Simulation summary

formula	case	functional	Bader charge of the Sb atom (in the top atomic layer) [e]	Bader charge of the Sb atom (in the fourth atomic layer) [e]	Bader charge of the Sb atom (in the fifth atomic layer) [e]
clean (11-20)-oriented GaN surface	neutral Sb atom on N's site, 1.14 nm² cell	r²SCAN+rVV10	-0.34	-0.69	-0.71